WC predicts that Cd₅S₄Se [#82] has a calculated E_gap of 1.0 eV. PBEsol predicts that the (11-20) surface plane of CoCuPdSn [#156] (thickness t = 7.8 Å) has a calculated E_gap of 0.0 eV. r²SCAN+rVV10+SOC gives the (110) surface plane of CuHfPd₂ [#123] (thickness t = 7.1 Å) a calculated E_gap of 0.0 eV. r²SCAN+SOC predicts that Al₅P₂Sb₃ [#44] has a calculated E_gap of 0.7 eV. HSE06 gives As₄Cd₂GeSn [#121] a calculated E_gap of 0.0 eV. HISS predicts that HfNb6Mo2 [C2/m] has a calculated E_gap of 0.0 eV. PBEsol gives Al₃Ga₇ [#12] a calculated E_gap of 0.0 eV. HSEsol gives the (311) surface plane of IrSn₂ [#225] (thickness t = 7.7 Å) a calculated E_gap of 0.0 eV. As measured, bulk IrSn2 (Fm-3m) has a band gap of 0 eV (a metal, no gap). r2SCAN gives the (100) surface plane of C₃Ti₂V [#139] (thickness t = 7.5 Å) a calculated E_gap of 0.0 eV. PBEsol gives Cu₆Pd₂Sn₃ [#12] a calculated E_gap of 0.0 eV. HSE12s predicts that the (100) surface plane of Al₅Ni₂Ti [#139] (thickness t = 3.9 Å) has a calculated E_gap of 0.0 eV. r²SCAN+rVV10 gives the (100) surface plane of Co₂Ti₂Y [#139] (thickness t = 16.4 Å) a calculated E_gap of 0.0 eV. LDA predicts that Nb₄S₁₁Se [#6] has a calculated E_gap of 0.0 eV. r2SCAN predicts that the (100) surface plane of Ca₄Se₅Y [#139] (thickness t = 8.2 Å) has a calculated E_gap of 0.0 eV. HISS gives the (11-20) surface plane of C₂GaGeHf₄ [#187] (thickness t = 4.9 Å) a calculated E_gap of 0.0 eV. HSE06 gives the (010) surface plane of CdHgS₂ [#26] (thickness t = 14.3 Å) a calculated E_gap of 1.6 eV.